Mg2Ni3P [R-3m], (11-20) top surface, current along [1-10-1], single crystal with fully diffuse surfaces / r2SCAN + a Boltzmann size-effect model (remark: not checked against measurements; its bulk resistivity comes from a calculation that missed its lab check) / 295 K resistivity of a square nanowire, 5 nm × 5 nm cross-section: 31.4 micro-ohm cm / 295 K resistivity of a square nanowire, 10 nm × 10 nm cross-section: 23.6 micro-ohm cm / 295 K resistivity of a square nanowire, 20 nm × 20 nm cross-section: 19.5 micro-ohm cm
CrB-type scandium monosilicide [Cmcm, #63], monocrystalline with (101) top facet, current flow in the plane of that facet and normal to [10$\bar{1}$], zero surface specularity / r2SCAN + a Boltzmann size-effect model (remark: not checked against measurements; its bulk resistivity comes from a calculation that missed its lab check) / 295 K resistivity of a square nanowire, 5 nm × 5 nm cross-section: 115 micro-ohm cm / 295 K resistivity of a square nanowire, 10 nm × 10 nm cross-section: 70.3 micro-ohm cm / 295 K resistivity of a square nanowire, 20 nm × 20 nm cross-section: 48.7 micro-ohm cm
CaPd2P2 [I4/mmm], (110) top surface, current along [1-11], single crystal with fully diffuse surfaces / r2SCAN + a Boltzmann size-effect model (remark: not checked against measurements; its bulk resistivity comes from a calculation that missed its lab check) / 295 K resistivity of a square nanowire, 5 nm × 5 nm cross-section: 37.3 micro-ohm cm / 295 K resistivity of a square nanowire, 10 nm × 10 nm cross-section: 26.6 micro-ohm cm / 295 K resistivity of a square nanowire, 20 nm × 20 nm cross-section: 21.4 micro-ohm cm
cubic Cu$_{2}$LiGe [Fm$\bar{3}$m, #225], (001) single crystal, transport along [110], fully diffuse surface scattering (p = 0) / r2SCAN + a Boltzmann size-effect model (remark: not checked against measurements; its bulk resistivity comes from a calculation that missed its lab check) / 295 K resistivity of a square nanowire, 5 nm × 5 nm cross-section: 26.3 micro-ohm cm / 295 K resistivity of a square nanowire, 10 nm × 10 nm cross-section: 16.6 micro-ohm cm / 295 K resistivity of a square nanowire, 20 nm × 20 nm cross-section: 11.6 micro-ohm cm
tetragonal InMg [P4/mmm, #123], monocrystalline with (001) top facet, current flow in the plane of that facet and normal to [100], zero surface specularity / r2SCAN + a Boltzmann size-effect model (remark: not checked against measurements; its bulk resistivity comes from a calculation that missed its lab check) / 295 K resistivity of a square nanowire, 5 nm × 5 nm cross-section: 14.3 micro-ohm cm / 295 K resistivity of a square nanowire, 10 nm × 10 nm cross-section: 9.61 micro-ohm cm / 295 K resistivity of a square nanowire, 20 nm × 20 nm cross-section: 7.28 micro-ohm cm
C15 LaAl$_{2}$, monocrystalline with (111) top facet, current flow in the plane of that facet and normal to [10$\bar{1}$], zero surface specularity / r2SCAN + a Boltzmann size-effect model (remark: not checked against measurements; its bulk resistivity comes from a calculation that missed its lab check) / 295 K resistivity of a square nanowire, 5 nm × 5 nm cross-section: 83.8 micro-ohm cm / 295 K resistivity of a square nanowire, 10 nm × 10 nm cross-section: 67.0 micro-ohm cm / 295 K resistivity of a square nanowire, 20 nm × 20 nm cross-section: 58.9 micro-ohm cm
tetragonal ditantalum silicide [I4/mcm, #140], (001) single crystal, transport along [100], fully diffuse surface scattering (p = 0) / r2SCAN + a Boltzmann size-effect model (remark: not checked against measurements; its bulk resistivity comes from a calculation that missed its lab check) / 295 K resistivity of a square nanowire, 5 nm × 5 nm cross-section: 77.5 micro-ohm cm / 295 K resistivity of a square nanowire, 10 nm × 10 nm cross-section: 60.2 micro-ohm cm / 295 K resistivity of a square nanowire, 20 nm × 20 nm cross-section: 51.3 micro-ohm cm
h-RuHfP, grain-boundary-free, perfectly rough surfaces (p = 0), orientationally averaged / PBEsol + a Boltzmann size-effect model (remark: not checked against measurements; its bulk resistivity comes from a calculation that missed its lab check; the lattice has imaginary phonons at 295 K in one or more functionals; the mean free path is too short for Boltzmann transport to be reliable) / 295 K resistivity of a square nanowire, 5 nm × 5 nm cross-section: 364 micro-ohm cm / 295 K resistivity of a square nanowire, 10 nm × 10 nm cross-section: 335 micro-ohm cm / 295 K resistivity of a square nanowire, 20 nm × 20 nm cross-section: 321 micro-ohm cm / 295 K resistivity of a square nanowire, 50 nm × 50 nm cross-section: 313 micro-ohm cm
half-Heusler BiNiMg, monocrystalline with (110) top facet, current flow in the plane of that facet and normal to [1$\bar{1}$0], zero surface specularity / r2SCAN + a Boltzmann size-effect model (remark: not checked against measurements; its bulk resistivity comes from a calculation that missed its lab check) / 295 K resistivity of a square nanowire, 5 nm × 5 nm cross-section: 29.9 micro-ohm cm / 295 K resistivity of a square nanowire, 10 nm × 10 nm cross-section: 20.2 micro-ohm cm / 295 K resistivity of a square nanowire, 20 nm × 20 nm cross-section: 15.0 micro-ohm cm
tetragonal Ni$_{2}$LuGe$_{2}$ [I4/mmm, #139], monocrystalline with (100) top facet, current flow in the plane of that facet and normal to [010], zero surface specularity / r2SCAN + a Boltzmann size-effect model (remark: not checked against measurements; its bulk resistivity comes from a calculation that missed its lab check) / 295 K resistivity of a square nanowire, 5 nm × 5 nm cross-section: 28.1 micro-ohm cm / 295 K resistivity of a square nanowire, 10 nm × 10 nm cross-section: 21.9 micro-ohm cm / 295 K resistivity of a square nanowire, 20 nm × 20 nm cross-section: 18.7 micro-ohm cm
D022-Ga$_{3}$Ti [I4/mmm, #139], (001) single crystal, transport along [100], fully diffuse surface scattering (p = 0) / r2SCAN + a Boltzmann size-effect model (remark: not checked against measurements; its bulk resistivity comes from a calculation that missed its lab check) / 295 K resistivity of a square nanowire, 5 nm × 5 nm cross-section: 45.0 micro-ohm cm / 295 K resistivity of a square nanowire, 10 nm × 10 nm cross-section: 27.8 micro-ohm cm / 295 K resistivity of a square nanowire, 20 nm × 20 nm cross-section: 19.2 micro-ohm cm
ScCu2Si2 [I4/mmm], (100) top surface, current along [010], single crystal with fully diffuse surfaces / r2SCAN + a Boltzmann size-effect model (remark: not checked against measurements; its bulk resistivity comes from a calculation that missed its lab check) / 295 K resistivity of a square nanowire, 5 nm × 5 nm cross-section: 47.8 micro-ohm cm / 295 K resistivity of a square nanowire, 10 nm × 10 nm cross-section: 28.6 micro-ohm cm / 295 K resistivity of a square nanowire, 20 nm × 20 nm cross-section: 18.6 micro-ohm cm
A15 Mo$_{3}$Ge [Pm$\bar{3}$n, #223], grain-boundary-free, perfectly rough surfaces (p = 0), orientationally averaged / RPBE + a Boltzmann size-effect model (remark: not checked against measurements; its bulk resistivity comes from a calculation that missed its lab check) / 295 K resistivity of a square nanowire, 5 nm × 5 nm cross-section: 35.2 micro-ohm cm / 295 K resistivity of a square nanowire, 10 nm × 10 nm cross-section: 25.7 micro-ohm cm / 295 K resistivity of a square nanowire, 20 nm × 20 nm cross-section: 21.0 micro-ohm cm / 295 K resistivity of a square nanowire, 50 nm × 50 nm cross-section: 18.4 micro-ohm cm
tetragonal Cu$_{2}$As [P4/nmm, #129], grain-boundary-free, perfectly rough surfaces (p = 0), orientationally averaged / PBEsol + a Boltzmann size-effect model (remark: not checked against measurements; its bulk resistivity comes from a calculation that missed its lab check) / 295 K resistivity of a square nanowire, 5 nm × 5 nm cross-section: 32.9 micro-ohm cm / 295 K resistivity of a square nanowire, 10 nm × 10 nm cross-section: 22.7 micro-ohm cm / 295 K resistivity of a square nanowire, 20 nm × 20 nm cross-section: 17.6 micro-ohm cm / 295 K resistivity of a square nanowire, 50 nm × 50 nm cross-section: 14.7 micro-ohm cm
cubic SnNi$_{2}$Mg [Fm$\bar{3}$m, #225], monocrystalline with (111) top facet, current flow in the plane of that facet and normal to [10$\bar{1}$], zero surface specularity / r2SCAN + a Boltzmann size-effect model (remark: not checked against measurements; its bulk resistivity comes from a calculation that missed its lab check) / 295 K resistivity of a square nanowire, 5 nm × 5 nm cross-section: 25.1 micro-ohm cm / 295 K resistivity of a square nanowire, 10 nm × 10 nm cross-section: 17.1 micro-ohm cm / 295 K resistivity of a square nanowire, 20 nm × 20 nm cross-section: 12.8 micro-ohm cm
hcp Pb [P63/mmc], (10-11) top surface, current in that plane and perpendicular to [-12-10], single crystal with fully diffuse surfaces / r2SCAN + a Boltzmann size-effect model (remark: not checked against measurements; the phonons aren't converged; the lattice has imaginary phonons at 295 K in one or more functionals) / 295 K resistivity of a square nanowire, 5 nm × 5 nm cross-section: 41.9 micro-ohm cm / 295 K resistivity of a square nanowire, 10 nm × 10 nm cross-section: 33.2 micro-ohm cm / 295 K resistivity of a square nanowire, 20 nm × 20 nm cross-section: 29.1 micro-ohm cm
3C-metallic silver, grain-boundary-free, perfectly rough surfaces (p = 0), orientationally averaged / RPBE + a Boltzmann size-effect model (remark: not checked against measurements) / 295 K resistivity of a square nanowire, 5 nm × 5 nm cross-section: 19.6 micro-ohm cm / 295 K resistivity of a square nanowire, 10 nm × 10 nm cross-section: 10.9 micro-ohm cm / 295 K resistivity of a square nanowire, 20 nm × 20 nm cross-section: 6.52 micro-ohm cm / 295 K resistivity of a square nanowire, 50 nm × 50 nm cross-section: 3.84 micro-ohm cm
Cd3In [Pm-3m], (111) top surface, current in that plane and perpendicular to [10-1], single crystal with fully diffuse surfaces / PBEsol + a Boltzmann size-effect model (remark: not checked against measurements; its bulk resistivity comes from a calculation that missed its lab check; the lattice has imaginary phonons at 295 K in one or more functionals) / 295 K resistivity of a square nanowire, 5 nm × 5 nm cross-section: 23.6 micro-ohm cm / 295 K resistivity of a square nanowire, 10 nm × 10 nm cross-section: 15.7 micro-ohm cm / 295 K resistivity of a square nanowire, 20 nm × 20 nm cross-section: 11.6 micro-ohm cm
tetragonal RhMg$_{2}$ [I4/mmm, #139], monocrystalline with (110) top facet, current flow in the plane of that facet and normal to [1$\bar{1}$0], zero surface specularity / r2SCAN + a Boltzmann size-effect model (remark: not checked against measurements; its bulk resistivity comes from a calculation that missed its lab check) / 295 K resistivity of a square nanowire, 5 nm × 5 nm cross-section: 24.4 micro-ohm cm / 295 K resistivity of a square nanowire, 10 nm × 10 nm cross-section: 14.3 micro-ohm cm / 295 K resistivity of a square nanowire, 20 nm × 20 nm cross-section: 9.23 micro-ohm cm
Li2AgAl [F-43m], (110) top surface, current along [1-10], single crystal with fully diffuse surfaces / r2SCAN + a Boltzmann size-effect model (remark: not checked against measurements; its bulk resistivity comes from a calculation that missed its lab check) / 295 K resistivity of a square nanowire, 5 nm × 5 nm cross-section: 25.0 micro-ohm cm / 295 K resistivity of a square nanowire, 10 nm × 10 nm cross-section: 15.5 micro-ohm cm / 295 K resistivity of a square nanowire, 20 nm × 20 nm cross-section: 10.8 micro-ohm cm
AlB2-type niobium diboride, grain-boundary-free, perfectly rough surfaces (p = 0), orientationally averaged / RPBE + a Boltzmann size-effect model (remark: not checked against measurements; its bulk resistivity comes from a calculation that missed its lab check) / 295 K resistivity of a square nanowire, 5 nm × 5 nm cross-section: 21.9 micro-ohm cm / 295 K resistivity of a square nanowire, 10 nm × 10 nm cross-section: 15.7 micro-ohm cm / 295 K resistivity of a square nanowire, 20 nm × 20 nm cross-section: 12.6 micro-ohm cm / 295 K resistivity of a square nanowire, 50 nm × 50 nm cross-section: 10.9 micro-ohm cm
InTi$_{2}$C MAX phase, (10$\bar{1}$1) single crystal, transport along [$\bar{1}$2$\bar{1}$0], fully diffuse surface scattering (p = 0) / r2SCAN + a Boltzmann size-effect model (remark: not checked against measurements; its bulk resistivity comes from a calculation that missed its lab check) / 295 K resistivity of a square nanowire, 5 nm × 5 nm cross-section: 34.1 micro-ohm cm / 295 K resistivity of a square nanowire, 10 nm × 10 nm cross-section: 21.2 micro-ohm cm / 295 K resistivity of a square nanowire, 20 nm × 20 nm cross-section: 14.6 micro-ohm cm
orthorhombic NiMgGe [Pnma, #62], (110) single crystal, transport along [001], fully diffuse surface scattering (p = 0) / r2SCAN + a Boltzmann size-effect model (remark: not checked against measurements; its bulk resistivity comes from a calculation that missed its lab check) / 295 K resistivity of a square nanowire, 5 nm × 5 nm cross-section: 45.4 micro-ohm cm / 295 K resistivity of a square nanowire, 10 nm × 10 nm cross-section: 31.3 micro-ohm cm / 295 K resistivity of a square nanowire, 20 nm × 20 nm cross-section: 24.0 micro-ohm cm
tetragonal Be$_{2}$Ta$_{3}$ [P4/mbm, #127], (101) single crystal, transport along [010], fully diffuse surface scattering (p = 0) / r2SCAN + a Boltzmann size-effect model (remark: not checked against measurements; its bulk resistivity comes from a calculation that missed its lab check; the phonons aren't converged) / 295 K resistivity of a square nanowire, 5 nm × 5 nm cross-section: 65.4 micro-ohm cm / 295 K resistivity of a square nanowire, 10 nm × 10 nm cross-section: 51.2 micro-ohm cm / 295 K resistivity of a square nanowire, 20 nm × 20 nm cross-section: 44.4 micro-ohm cm